Calculated properties

1. amorphous InGaZnO4 cooled from the melt at 3 K/ps, In atom (neighbours O at 2.05, 2.09, 2.12, 2.18 and 2.19 Å; nearest metal In at 3.08 Å; 2.38 Å from the defect) at an O vacancy (charge +2; the missing O was bonded to 2 In, 1 Ga and 1 Zn; nearest metals In at 2.4 Å, In at 2.5 Å, Zn at 2.5 Å, Ga at 2.9 Å and Ga at 3.4 Å): HSE06 on r2SCAN geometries (remark: such values missed their lab check, which had only other elements; a learned potential made the glass) ¹¹⁵In NQCC (C_Q) 374 MHz, ηQ 0.69
2. amorphous In2O3, In atom (bonded to 5 O at 2.08 to 2.24 Å) (the higher in coupling of 2 such), defect-free, quenched sample 3: HSE06 on r2SCAN geometries (remark: such values missed their lab check, which had only other elements; a learned potential made the glass) ¹¹⁵In NQCC (C_Q) 128 MHz
3. In-Ga-O in the amorphous phase (In:Ga at. ratio 3:1), In atom (bonded to 6 O; 3.54 Å from the defect) at interstitial H (charge -1; as H on metal; nearest metals In at 1.8 Å, In at 2.2 Å, In at 2.5 Å, In at 3.0 Å and In at 3.1 Å): HSE06 on r2SCAN geometries (remark: such values missed their lab check, which had only other elements; a learned potential made the glass; usually not the lowest form at this charge; the sign means little, as η is near 1) ¹¹⁵In NQCC (C_Q) -236 MHz
4. amorphous In-Ga-Zn oxide (In:Ga:Zn = 10:1:1), In atom (bonded to 6 O at 2.01 to 2.56 Å), defect-free, quenched sample 4: HSE06 on r2SCAN geometries (remark: such values missed their lab check, which had only other elements; a learned potential made the glass) ¹¹⁵In NQCC (C_Q) 338 MHz
5. amorphous In-Ga-Zn oxide (In:Ga:Zn = 1:1:2), In atom (bonded to 4 O; to 5 O without the defect; 2.13 Å from the defect) at an O vacancy (charge 0; the missing O was bonded to 2 In and 2 Zn; nearest metals Zn at 1.7 Å, In at 2.0 Å, In at 2.1 Å, Zn at 2.4 Å and In at 3.2 Å): LAK on r2SCAN geometries (remark: such values missed their lab check, which had only other elements; a learned potential made the glass) ¹¹⁵In NQCC (C_Q) -178 MHz